Computed values

Calculations on an N atom (bonded to 2 C and Hf) of intact adsorbed HfCp(NMe2)3 on bare Cu2O(111) (coverage 0.81 per nm²) with PBEsol ΔSCF on r²SCAN+rVV10 geometries (remark: not checked against measurements; another termination may be more stable; the surface is metastable, as it has a lower form; partly dissociated, with a bond stretched by over 18%) yield a nitrogen 1s core-electron binding-energy shift relative to N bonded to 2 C and Hf in gaseous HfCp(NMe2)3, averaged over 3 such atoms of 0.06 eV.